Simulation summary

LiSr2ReO6 (I4/m) / r²SCAN shifted to the HSE06 gap / refractive index n (λ → ∞) 2.22 / clamped-ion dielectric permittivity ε(∞) 4.93 / refractive index n (λ = 589 nm) 2.34 / birefringence in the long-wavelength limit 0.003 / refractive-index anisotropy at 589 nm 0.006 / Abbe no. 13
La4Ag3Au (P4/mmm) / r2SCAN meta-GGA / interband contribution to ε_2 at 0.5 eV 33 / interband contribution to ε_2 at 0.75 eV 27 / interband contribution to ε_2 at 1 eV 22 / interband contribution to ε_2 at 1.25 eV 19 / interband contribution to ε_2 at 1.5 eV 15 / interband contribution to ε_2 at 2 eV 14
V2Te9 (C2/c) / r²SCAN+rVV10 / B_0 18 GPa
NdMnPO (P4/nmm) / r2SCAN meta-GGA (remark: 4f levels left out) / energy above hull (E_hull) 0.0 meV atom⁻¹ / ρ 5.84 g/cc / net non-4f magnetic moment 0.00 μB per formula unit